First-principles data

r2SCAN gives Ru₂W₃Ta (Cmmm) (at the lattice parameters of TaW₃Ag₂) an average nearest-neighbor distance of 2.730 Å and an average of the 14 shortest interatomic distances from the Ru site of 2.957 Å.

r2SCAN gives TaKF₆ (P4₂/mcm) (at the lattice parameters of AgTaF₆) an average nearest-neighbor distance of 1.963 Å and an average of the 4 shortest interatomic distances from the K site of 2.428 Å.

r2SCAN predicts that TiLi₂Na₂O₄ (C2/m) (at the lattice parameters of Na₂Li₂HfO₄) has an average nearest-neighbor distance of 2.024 Å and an average of the 6 shortest interatomic distances from the Ti site of 2.037 Å.

r2SCAN gives HgCu₂GeSTe₂Se (Cm) (at the lattice parameters of Cu₂HgSiSTe₂Se) an average nearest-neighbor distance of 2.414 Å and an average of the 4 shortest interatomic distances from the Ge site of 2.466 Å.

HSE06 gives RuLaBa₂O₆ (P1̄) (+1% biaxial (100) strain at constant perpendicular cell length) (remark: not the ground state) an average nearest-neighbor distance of 2.166 Å, a shortest Ba–neighbor distance in the first coordination shell of 2.795 Å and a distance from Ba to its farthest first-shell neighbor of 3.316 Å.

r2SCAN predicts that Al₃BAs₃Sb (P3m1) (at the lattice parameters of Al₃BP₃Sb) has an average nearest-neighbor distance of 2.320 Å and an average of the 4 shortest interatomic distances from the As site of 2.347 Å.

r2SCAN gives Bi₂Ca₄O (I4/mmm) (shear strain of +3% between the [100] and [001] directions) an average nearest-neighbor distance of 2.711 Å, a shortest Bi–neighbor distance in the first coordination shell of 3.246 Å and a distance from Bi to its farthest first-shell neighbor of 3.376 Å.

r2SCAN gives VW₂HfC₄ (P4/mmm) (at the lattice parameters of HfTa₂VC₄) an average nearest-neighbor distance of 2.221 Å and an average of the 6 shortest interatomic distances from the W site of 2.222 Å.

PBEsol predicts that Lu3C (Immm) (on the lattice of Y3C) has an average nearest-neighbor distance of 2.432 Å and an average of the 2 shortest interatomic distances from the Lu site of 2.437 Å.

HSE06 gives Nb₂Mg₃O₈ (C2/m) (-4.5% strain along [001], no Poisson relaxation) an average nearest-neighbor distance of 1.881 Å, a shortest Nb–neighbor distance in the first coordination shell of 1.820 Å and a distance from Nb to its farthest first-shell neighbor of 1.896 Å.

r2SCAN gives Pd₂LaMgLi (I4̄m2) (+1.6% strain along [100], no Poisson relaxation) an average nearest-neighbor distance of 2.798 Å, a shortest La–neighbor distance in the first coordination shell of 3.169 Å and a distance from La to its farthest first-shell neighbor of 3.171 Å.

r2SCAN predicts that Pt₂RbSe₃ (R3̄m) (at the lattice parameters of CsPt₂Se₃) has an average nearest-neighbor distance of 2.650 Å and an average of the 19 shortest interatomic distances from the Rb site of 4.119 Å.

r2SCAN gives In₂Li₂Se₃Te (C2) (at the lattice parameters of Li₂Ga₂Se₃Te) an average nearest-neighbor distance of 2.484 Å and an average of the 4 shortest interatomic distances from the In site of 2.599 Å.

r2SCAN predicts that Rh₂LaB₂O (I4/mmm) (shear strain of +3% between the [110] and [001] directions) has an average nearest-neighbor distance of 1.948 Å, a shortest O–neighbor distance in the first coordination shell of 1.538 Å and a distance from O to its farthest first-shell neighbor of 1.538 Å.

r2SCAN gives Cu₂Pt (P6̄2m) (at the lattice parameters of NiCu₂) an average nearest-neighbor distance of 2.413 Å and an average of the 11 shortest interatomic distances from the Pt site of 2.467 Å.

r2SCAN gives VRu2 (Immm) (+1.6% biaxial strain in the (100) plane, other dimensions held) an average nearest-neighbor distance of 2.675 Å, a shortest Ru–neighbor distance in the first coordination shell of 2.675 Å and a distance from Ru to its farthest first-shell neighbor of 2.775 Å.

r2SCAN gives AgIn3Sb2Te2 (P-4m2) (+3% biaxial strain in the (001) plane, other dimensions held) an average nearest-neighbor distance of 2.871 Å, a shortest In–neighbor distance in the first coordination shell of 2.881 Å and a distance from In to its farthest first-shell neighbor of 2.902 Å.

PBEsol predicts that AgNaSe (Cmme) (at the lattice parameters of NaAgS) has an average nearest-neighbor distance of 2.515 Å and an average of the 2 shortest interatomic distances from the Se site of 2.409 Å.

r2SCAN gives HgLiFrS₂ (I4̄m2) (shear strain of +1.5% between the [110] and [001] directions) an average nearest-neighbor distance of 2.802 Å, a shortest Hg–neighbor distance in the first coordination shell of 2.581 Å and a distance from Hg to its farthest first-shell neighbor of 2.581 Å.

r2SCAN predicts that AlRbC₂O₆ (R3̄) (at the lattice parameters of KAlC₂O₆) has an average nearest-neighbor distance of 1.488 Å and an average of the 6 shortest interatomic distances from the Rb site of 2.744 Å.

r2SCAN predicts that BaLaCu4 (P6/mmm) (on the lattice of BaLaZn4) has an average nearest-neighbor distance of 2.947 Å and an average of the 7 shortest interatomic distances from the Cu site of 2.903 Å.

r2SCAN gives TiSc₄O₄ (I4/m) (at the lattice parameters of Sc₄TiN₄) an average nearest-neighbor distance of 2.213 Å and an average of the 6 shortest interatomic distances from the O site of 2.230 Å.

r2SCAN predicts that NaGeH (P2₁/m) (at the lattice parameters of NaSnH) has an average nearest-neighbor distance of 1.927 Å and a mean first-shell distance at the Ge site of 1.624 Å.

PBEsol predicts that Sc₂LaN (R3̄m) (at the lattice parameters of YSc₂N) has an average nearest-neighbor distance of 2.473 Å and an average of the 12 shortest interatomic distances from the La site of 3.384 Å.